Computed values

| crystal | space group | theory | remark | volume [Å3/atom] |
|---|---|---|---|---|
| Cd3Se2Te | Immm, no. 71 | PET-OMAD-S (machine-learned potential) | - | 24 |
| LiAgCuTe2 | C2/m, no. 12 | SevenNet-0 (machine-learned potential) | doubtful: it relaxed to a cell whose proportions differ from the given one's by over 8% | 26 |